Simulation summary

Calculations on Ca3V2Si3O12 (space group P-1) with r²SCAN+U yield a rms displacement at 298 K (Si, a) of 0.057 Å, a rms displacement at 298 K (Si, b) of 0.057 Å, a rms displacement at 298 K (Si, c) of 0.057 Å, a rms displacement at 298 K (O, a) of 0.071 Å, a rms displacement at 298 K (O, b) of 0.071 Å and a rms displacement at 298 K (O, c) of 0.071 Å.

With r²SCAN+rVV10, we obtain for ordered In<sub>0.5</sub>Ga<sub>0.5</sub>As<sub>0.5</sub>P<sub>0.5</sub> (space group R3m) a mean on site force constant (In) of 166 N/m, a mean on site force constant (Ga) of 134 N/m, a mean on site force constant (As) of 187 N/m and a mean on site force constant (P) of 154 N/m.

Calculations on K<sub>3</sub>HoV<sub>2</sub>O<sub>8</sub> (potassium holmium vanadium oxide) (space group P-3m1) with hybrid DFT (HSE06) yield an electronic permittivity of 3.04, a refractive index of 1.74, a birefringence of 0.001, a reflectance below the gap of 0.073 and an electronic polarisability of 21.9 Å³ per formula unit.

Calculations on hilgardite-1A (Ca<sub>2</sub>B<sub>5</sub>O<sub>9</sub>Cl·H<sub>2</sub>O) with DFT (r2SCAN) (remark: signs depend on the cell's orientation) yield a piezoelectric stress coefficient (e11) of -0.22 C/m², a piezoelectric stress coefficient (e12) of 0.00 C/m², a piezoelectric stress coefficient (e13) of 0.07 C/m², a piezoelectric stress coefficient (e14) of 0.04 C/m², a piezoelectric stress coefficient (e15) of -0.07 C/m² and a piezoelectric stress coefficient (e16) of -0.21 C/m².

With DFT (r2SCAN), we obtain for Sr<sub>3</sub>Al<sub>4</sub>O<sub>9</sub> (strontium aluminum oxide) (space group P-1) (at 300 K) a lattice thermal conductivity within one 100 nm grain (a) of 2.0 W/(m K), a lattice thermal conductivity within one 100 nm grain (b) of 2.4 W/(m K) and a lattice thermal conductivity within one 100 nm grain (c) of 2.4 W/(m K).

With hybrid DFT (HSE06), we obtain for SrYAgSeS<sub>2</sub> (space group Cmcm) an electronic permittivity of 5.66, a refractive index of 2.38, a birefringence of 0.143, a reflectance below the gap of 0.167 and an electronic polarisability of 21.3 Å³ per formula unit.

Calculations on SrMn<sub>4</sub>O<sub>8</sub> (strontium manganese oxide) (space group C2/m) with hybrid DFT (HSE06) yield an electronic permittivity of 4.21, a refractive index of 2.05, a birefringence of 0.691, a reflectance below the gap of 0.119 and an electronic polarisability of 22.4 Å³ per formula unit.

Calculations on zinc selenite (ZnSeO<sub>3</sub>) (space group Pnma) (at 300 K) with DFT (r2SCAN) yield a lattice thermal conductivity of 2.0 W/(m K), an isotopically pure lattice thermal conductivity of 2.0 W/(m K), a lattice thermal conductivity in 100 nm grains of 1.8 W/(m K), a lattice thermal diffusivity of 0.70 mm²/s, an isochoric heat capacity of 2.83 MJ/(m³ K) and a heat capacity weighted anharmonic linewidth percent of frequency of 4.9.

Calculations on Ba<sub>2</sub>SrCaSb<sub>2</sub>O (space group Immm) with r²SCAN+rVV10 and r²SCAN yield an electron Frohlich coupling of 0.986, an electron polaron binding of 23 meV, an electron polaron mass of 0.23 m_e, a hole Frohlich coupling of 1.22, a hole polaron binding of 28 meV and a hole polaron mass of 0.32 m_e.

Calculations on zinc blende magnesium sulfide with DFT (r2SCAN) yield a rms displacement along one axis at 298 K (Mg) of 0.112 Å and a rms displacement along one axis at 298 K (S) of 0.105 Å.

Calculations on Zn<sub>2</sub>PtO<sub>4</sub> (zinc platinum oxide) (space group Imma) with DFT (r2SCAN) yield an isochoric specific heat at 298 K of 0.343 J/(g K).

Calculations on BaAgBiTe<sub>3</sub> (barium silver bismuth telluride) (space group P2<sub>1</sub>/m) with r²SCAN with spin–orbit coupling (remark: The undoped crystal's own electrons and holes change the coefficient by 10 μV/K or more up to 10¹⁸ per cm³ at 300 K, up to 10¹⁹ at 600 K and up to 10²⁰ at 900 K, and the second set's often at heavier doping and lower temperature too. Those values, of which some even have their sign reversed, hang on the gap, and on giving electrons and holes the same relaxation time. r2SCAN usually makes a gap too narrow. HSE06 gives these bands a gap of 0.54 eV) yield a undoped conductivity over relaxation time (best conducting, 300 K) of 0.032 ×10¹⁸ per Ω m s, a undoped conductivity over relaxation time (best conducting, 600 K) of 1.2 ×10¹⁸ per Ω m s, a undoped conductivity over relaxation time (best conducting, 900 K) of 4.5 ×10¹⁸ per Ω m s, a undoped conductivity over relaxation time (second, 300 K) of 0.0076 ×10¹⁸ per Ω m s, a undoped conductivity over relaxation time (second, 600 K) of 0.28 ×10¹⁸ per Ω m s and a undoped conductivity over relaxation time (second, 900 K) of 0.96 ×10¹⁸ per Ω m s.

Calculations on TaNSe (space group R-3m) (at 600 K) with r²SCAN+rVV10 yield a lattice thermal conductivity of 11 W/(m K), an isotopically pure lattice thermal conductivity of 11 W/(m K), a lattice thermal conductivity in 100 nm grains of 7.2 W/(m K), a lattice thermal diffusivity of 4.5 mm²/s, an isochoric heat capacity of 2.37 MJ/(m³ K) and a heat capacity weighted anharmonic linewidth percent of frequency of 1.5.

Calculations on electrons in HgZn2Te3 (space group Cc) with HSE06 with spin–orbit coupling yield a Seebeck coefficient at 300 K (doping 1e+18 per cm³) of -191 μV/K and a Seebeck coefficient at 300 K (doping 1e+19 per cm³) of -60 μV/K.

With hybrid DFT (HSE06), we obtain for the O 1s photoelectron line of ZrSn(PO<sub>4</sub>)<sub>2</sub> (space group C2/m) a binding energy from the valence band top of 528.38 eV.

With DFT (r2SCAN), we obtain for ordered Mg<sub>0.25</sub>Cd<sub>0.75</sub>Te (space group P-43m) a Frohlich binding (hole) of 20 meV and a Frohlich binding (electron) of 9 meV.